First-principles data

Crystal, Symmetry, System, Method, Result
Pd3Ca2As, R-3m, using the Ca2Ni3As cell parameters, r2SCAN, mean NN distance 2.680 Å; average distance from the Pd site to its 6 nearest neighbors 2.575 Å
Ti4Rh4Sb3As, P-43m, -, SOGGA, median of the optical transition energies 2.925 eV